Simulation summary

Al-site Ag at the [1-10] symmetric tilt Σ3 (112) grain boundary in CsCl-type NiAl, substituting on the most compressed Al site, one solute atom per 0.80 nm² | r²SCAN (remark: not checked against measurements) | segregation energy from a substitutional site in bulk NiAl (negative if bound) 0.01 eV